Crystal; System; Method; Remark; ¹¹⁵In NMR quadrupolar coupling parameter C_Q [MHz]; EFG asymmetry parameter η
a-In–Ga–Zn–O with cation ratio In:Ga:Zn = 1:2:1; "In atom (bonded to 6 O; 3.38 Å from the defect) at an O vacancy with two H 2.2 and 4.7 Å away (charge +2; as one H on metal and a hydroxyl; the missing O was bonded to 2 In, 1 Ga and 1 Zn; the metals nearest to the vacant site are Zn at 2.0 Å, Ga at 2.1 Å, In at 2.5 Å, In at 2.9 Å and Ga at 3.2 Å)"; r²SCAN; "such values missed their lab check, which had only other elements; a learned potential made the glass; the sign means little, as η is near 1"; -155; 0.93